rhombohedral Si2CGe [R3m], (11-20) slab, d_slab = 6.7 Å / revPBE (remark: doubtful: it includes the strain energy of another functional's geometry) / E_surf 0.4 J/m²
monoclinic Zn2Mg3O5 [C2/m] / GGA-PBEsol / cell parameter a 9.941 Å / lattice constant b 2.998 Å / unit-cell parameter c 7.328 Å / crystal density 4.957 g/cm^3 / ⟨d_NN⟩ 2.106 Å / β angle of the conventional unit cell 119.5 °
tetragonal Cu2Pt [I4/mmm] / GGA-PBEsol / DOS within ~0.4 eV of E_F 0.450 states/eV per atom
Ge3Si [P3m1], neutral Ge vacancy (site 6 of 6), 32-atom cell / GGA-PBEsol / computed energy gap between occupied and unoccupied states 0.000 eV